Simulation summary

* unsupported 5-cation-layer (111) slab cleaved from ferroelectric o-ZrO₂ (Pca21), P along [001], double-sided H₂O adsorption (1 per face) with 1 H⁺ removed at P+ and re-adsorbed at P−, all per 46 Å² cell: r2SCAN+rVV10 (remark: not checked against measurements; sensitive to the arrangement of H) difference in vacuum energy level, positively poled face minus negatively poled face 0.02 eV, ionisation energy minus that of the adsorbate-free film (taken from the bulk valence band edge, mean of both sides) -0.60 eV
* unsupported 7-cation-layer (011) slab cleaved from ferroelectric o-Hf₀.₅Zr₀.₅O₂ (Pca21), polarization along the c axis, alternating Hf/Zr layers, bare surfaces: r2SCAN on r2SCAN+rVV10 geometries (remark: not checked against measurements; it may have no barrier to the lower form; only metastable) difference in vacuum energy level, positively poled face minus negatively poled face -1.82 eV
* a free-standing (011) film of 12 cation layers cut from polar orthorhombic (Pca21) HfO2, polar axis c, with 1 × (OH⁻ added on the positive face and H⁺ added on the negative face) per 37 Å² cell: r2SCAN+rVV10 (remark: not checked against measurements; sensitive to the arrangement of H) difference in vacuum energy level, positively poled face minus negatively poled face 1.48 eV, ionisation energy minus that of the adsorbate-free film (taken from the bulk valence band edge, mean of both sides) 0.12 eV